| compound | symmetry | functional | result |
|---|---|---|---|
| Cd4Hg2S3Te3 | No. 8 | PBEsol | cell volume per atom 29.3 Å³ per atom |
| Ta4Mo3Pt | No. 47 | r2SCAN | density ρ 15.07 g/cc; mean nearest-neighbour (NN) spacing 2.746 Å; a 3.258 Å; lattice parameter b 4.537 Å; lattice parameter c 8.994 Å; average distance between Ta and its 8 nearest neighbours 2.785 Å |
| NaAuSe2 | C2/m | PBEsol | mean Se-site bond distance (CN = 2) 2.494 Å |
| NaDyS2 | No. 166 | HSE06 | electronic density of states near the Fermi level (within about 0.2 eV) 0.677 states/eV per atom; electron spin polarization in an energy window around EF -100 %; maximum local spin moment 4.910 μB |